Calculated properties

| Crystal | Space group | Theory | Remark | Result | experiment |
|---|---|---|---|---|---|
| AlSCl | Iba2 | r²SCAN+rVV10 | - | net magnetic moment 0.00 μB/atom | - |
| Li8SnSi (lithium tin silicide) | I4_1/a | the RPA on formation and cohesion (on r²SCAN's orbitals) | from white Sn | formation energy by the RPA -0.30 eV per atom | - |
| KCuO2 | Cmcm | r2SCAN meta-GGA | - | density 3.24 g/cm³; energy above competing phases -82 meV/atom; cohesive energy 3.77 eV/atom | - |
| Li3MnBi2 intermetallic | I-42d | r²SCAN+rVV10 | - | net magnetic moment 0.67 μB/atom | - |
| Na2AuAs (sodium gold arsenide) | Cmcm | HSE06 hybrid DFT | - | net magnetic moment 0.00 μB/atom | - |
| LiMnCl3 (lithium manganese chloride) | P1 | r2SCAN meta-GGA | - | net magnetic moment 0.00 μB/atom | - |
| CHP | I4mm | r²SCAN+D4 | - | net magnetic moment 0.00 μB/atom | - |
| CsCo2F7 (cesium cobalt fluoride) | Pmma | r²SCAN+U | - | net magnetic moment 0.00 μB/atom | - |
| Zr4Cd2Pb intermetallic | Cmmm | r2SCAN meta-GGA | - | density 8.51 g/cm³; energy above competing phases 49 meV/atom; cohesive energy 4.14 eV/atom; states at Fermi level 0.60 per eV per atom | - |
| PbThF6 (lead thorium fluoride) | P-6 | DD-r²SCANH with spin-orbit coupling | - | calculated band gap 8.27 eV | - |
| kermesite (Sb2OS2) | - | r²SCAN+D4 | - | density 4.78 g/cm³; energy above competing phases -6 meV/atom | density = 4.68 g/cm³ (kermesite) |
| Ba2BeAs2 | Ibam | r2SCAN meta-GGA | - | volume 28.9 Å³/atom | - |
| Lu2BiO2F5 | Imm2 | HSE06 hybrid DFT | - | formation energy -3.22 eV/atom | - |
| Ti3OS | Cmcm | GGA-PBE | - | net magnetic moment 0.00 μB/atom | - |
| CsGa3As2Se2 | I-4m2 | r²SCAN+rVV10 | - | formation energy -0.77 eV/atom | - |
| LiAlSi2O6 | C2/c | GGA-PBE | - | calculated band gap 5.38 eV | - |
| V2SI2 | Fddd | r2SCAN meta-GGA | - | formation energy -0.73 eV/atom | - |
| scheelite-type RbIO4 | - | diffusion Monte Carlo on cohesion (with LDA's fixed nodes) | - | cohesive energy by diffusion Monte Carlo 2.89 eV per atom | - |
| CaB2O4 | P2_1/c | an optimally tuned hybrid | - | calculated band gap 10.21 eV | - |
| CaFe2O4 | R-3 | r²SCAN+U | - | largest atomic moment 3.70 μB; magnetisation 0.00 T; lead of parallel spins over the best other order -294 meV per magnetic atom | CaFe2O4 (Pnma): ordered moment = 4 μB (for Fe, 4.2 K) |
| BaCo2F6 (barium cobalt fluoride) | Pmmn | r2SCAN meta-GGA | - | calculated least direct gap 1.82 eV | - |
| RbBS3 | P21/c | GGA-PBE | - | net magnetic moment 0.00 μB/atom | - |
| BNI | Aem2 | r²SCAN+rVV10 | - | formation energy -0.92 eV/atom | - |
| K3Sb7 (potassium antimonide) | P6_3mc | r2SCAN meta-GGA | - | formation energy -0.33 eV/atom | - |